Calculated properties

With transition-state theory on r2SCAN+rVV10, we obtain for the reaction C4H10N* + H* → BuNH2 at a full inhibitor layer of butylamine (bound by BuNH2 + OH* → C4H10N* + H2O; 4.2 per nm²) on a-HfO₂ with a surface OH coverage of 6.7 per nm² (simulation cell cross-section 1.19 nm²) (remark: this method missed its lab check on layers' densities and losses; one patch of a glass that a learned potential made) a log10 of the net rate per site in s⁻¹ at 150 °C, ignoring competing reactions of 5.1, a log10 of the net rate per site in s⁻¹ at 250 °C, ignoring competing reactions of 6.6, a log10 of the net rate per site in s⁻¹ at 350 °C, ignoring competing reactions of 7.5 and a log10 of the net rate per site in s⁻¹ at 450 °C, ignoring competing reactions of 8.2.

With transition-state theory on optB88-vdW//r2SCAN+rVV10, we obtain for the reaction Et2S → C4H9S* + H* (by C-H scission; Et2S = diethyl sulfide) on clean tungsten (110) surface (supercell area 1.13 nm², p_gas = 10 Pa) (remark: r2SCAN+rVV10 missed its lab check on sticking probabilities) a log10 of the net rate per site in s⁻¹ at 150 °C, ignoring competing reactions of 4.3, a log10 of the net rate per site in s⁻¹ at 250 °C, ignoring competing reactions of 4.4, a log10 of the net rate per site in s⁻¹ at 350 °C, ignoring competing reactions of 4.3 and a log10 of the net rate per site in s⁻¹ at 450 °C, ignoring competing reactions of 4.3.

Calculations on the reaction AlMe3 → AlMe2* + Me* (AlMe3 = trimethylaluminium) on bare TiN(100) (1.16 nm² cell, gas at 10 Pa) with transition-state theory on optB88-vdW//r2SCAN+rVV10 (remark: r2SCAN+rVV10 missed its lab check on sticking probabilities; the product can fall back, so it assumes a further step that takes 1 s; with estimated vibrations) yield a log10 of the net rate per site in s⁻¹ at 150 °C, ignoring competing reactions of -12.6, a log10 of the net rate per site in s⁻¹ at 250 °C, ignoring competing reactions of -10.3, a log10 of the net rate per site in s⁻¹ at 350 °C, ignoring competing reactions of -9.3 and a log10 of the net rate per site in s⁻¹ at 450 °C, ignoring competing reactions of -10.0.

Calculations on the reaction O-H* + HfCl4 → O-HfCl3* + HCl at a full inhibitor layer of butanoic acid (bound by nPrCOOH + OH* → C4H7O2* + H2O; 3.4 per nm²) on a-SiO₂ with a surface OH coverage of 4.1 per nm² (supercell area 1.45 nm², p_gas = 10 Pa) with transition-state theory on ωB97M-V//r2SCAN+rVV10 (remark: not checked against measurements; from a constrained structure, not a true saddle; one patch of a glass that a learned potential made; the slab has a lower form; with estimated vibrations) yield a log10 of the net rate per site in s⁻¹ at 150 °C, ignoring competing reactions of -11.1, a log10 of the net rate per site in s⁻¹ at 250 °C, ignoring competing reactions of -6.4 and a log10 of the net rate per site in s⁻¹ at 350 °C, ignoring competing reactions of -3.4.

With transition-state theory on ωB97M-V//r2SCAN+rVV10, we obtain for the reaction N-H* + HfCp(NMe2)3 → N-Hf(C5H5)(NMe2)2* + HNMe2 (HfCp(NMe2)3 = (cyclopentadienyl)tris(dimethylamido)hafnium) at a full inhibitor layer of methanesulfonic acid (bound by MeSO3H + NH2* → CH3SO3* + NH3; 3.4 per nm²) on amorphous Si3N4 with 4.3 NH2 and 4.3 NH per nm² (1.16 nm² cell, gas at 10 Pa) (remark: not checked against measurements; a spectator ligand has slipped on or left its metal; from a constrained structure, not a true saddle; its edge-sharing tetrahedra may be unusually reactive; one patch of a glass that a learned potential made; the slab has a lower form; with estimated vibrations) a log10 of the net rate per site in s⁻¹ at 150 °C, ignoring competing reactions of -22.1, a log10 of the net rate per site in s⁻¹ at 250 °C, ignoring competing reactions of -18.7 and a log10 of the net rate per site in s⁻¹ at 350 °C, ignoring competing reactions of -16.3.

Calculations on the reaction Ru(tmm)(CO)3 → Ru(tmm)(CO)2* + CO* (Ru(tmm)(CO)3 = tricarbonyl(trimethylenemethane)ruthenium) at a full inhibitor layer of ethanethiol (bound by EtSH → C2H5S* + ½ H2; 6.1 per nm²) on clean copper (111) surface (supercell area 1.48 nm², p_gas = 10 Pa) with transition-state theory on rev-vdW-DF2//r2SCAN+rVV10 (remark: not checked against measurements; a surface atom is drawn up, over an unknown barrier; no saddle was found; the product can fall back, so it assumes a further step that takes 1 s; the products lie above the transition state; with estimated vibrations) yield a log10 of the net rate per site in s⁻¹ at 150 °C, ignoring competing reactions of -30.5, a log10 of the net rate per site in s⁻¹ at 250 °C, ignoring competing reactions of -27.2 and a log10 of the net rate per site in s⁻¹ at 350 °C, ignoring competing reactions of -25.0.

Calculations on the reaction C3H9OSi* + H2O → C3H10OSi + OH* at a full inhibitor layer of (dimethylamino)trimethylsilane (bound by SiMe3(NMe2) + H* → SiC3H9* + C2H7N; 3.4 per nm²) on a-TiO₂ with a surface OH coverage of 4.1 per nm² (supercell area 1.46 nm², p_gas = 10 Pa) with transition-state theory on optB88-vdW//r2SCAN+rVV10 (remark: r2SCAN+rVV10 missed its lab check on layers' densities and losses; one patch of a glass that a learned potential made) yield a log10 of the net rate per site in s⁻¹ at 150 °C, ignoring competing reactions of -3.0, a log10 of the net rate per site in s⁻¹ at 250 °C, ignoring competing reactions of -2.2, a log10 of the net rate per site in s⁻¹ at 350 °C, ignoring competing reactions of -1.7 and a log10 of the net rate per site in s⁻¹ at 450 °C, ignoring competing reactions of -1.3.

Calculations on the reaction Ta(NMe2)5 → Ta(NMe2)4* + NMe2* (Ta(NMe2)5 = pentakis(dimethylamido)tantalum) at a full inhibitor layer of (dimethylamino)trimethylsilane (bound by SiMe3(NMe2) → SiC5H14N* + ½ H2; 1.9 per nm²), less one molecule per cell, on clean ruthenium (0001) surface (supercell area 1.57 nm², p_gas = 10 Pa) with transition-state theory on optB88-vdW//r2SCAN+rVV10 (remark: not checked against measurements; an unconfirmed saddle; the product can fall back, so it assumes a further step that takes 1 s; with estimated vibrations) yield a log10 of the net rate per site in s⁻¹ at 150 °C, ignoring competing reactions of -10.3, a log10 of the net rate per site in s⁻¹ at 250 °C, ignoring competing reactions of -10.6 and a log10 of the net rate per site in s⁻¹ at 350 °C, ignoring competing reactions of -11.9.

Calculations on the reaction O-H* + Mo(NtBu)2(NMe2)2 → O-Mo(NtBu)2(NMe2)* + HNMe2 (Mo(NtBu)2(NMe2)2 = bis(tert-butylimido)bis(dimethylamido)molybdenum) at a full inhibitor layer of acetylacetone (enol) (bound by Hacac + OH* → C5H7O2* + H2O; 3.6 per nm²), less one molecule per cell, on a-Al₂O₃ with a surface OH coverage of 7.2 per nm² (supercell area 1.11 nm², p_gas = 10 Pa) with transition-state theory on rev-vdW-DF2//r2SCAN+rVV10 (remark: not checked against measurements; a lower path may exist; crowded by its periodic images; one patch of a glass that a learned potential made; the slab has a lower form; with estimated vibrations) yield a log10 of the net rate per site in s⁻¹ at 150 °C, ignoring competing reactions of -21.5, a log10 of the net rate per site in s⁻¹ at 250 °C, ignoring competing reactions of -18.8 and a log10 of the net rate per site in s⁻¹ at 350 °C, ignoring competing reactions of -16.9.